Computed values

Within r2SCAN+rVV10, C4H12Cl3CuN2 (No. 15) is found to have an EFG tensor eigenvalue Vzz for N of -2.00 ×10²¹ V/m², an electric field gradient asymmetry η at the nitrogen nucleus of 0.78, a magnitude of the N quadrupole coupling constant of 0.987 MHz, a frequency of the uppermost N NQR line of 0.932 MHz, an EFG tensor eigenvalue Vzz for Cu of 12.9 ×10²¹ V/m² and an electric field gradient asymmetry η at the copper nucleus of 0.12.